First-principles data

Crystal  Symmetry  Functional  Nearest neighbours (Co–Zn) [Å]  Nearest neighbours (Y–Zn) [Å]
YCo2Zn9  I4_1/amd  r2SCAN  2.48  3.21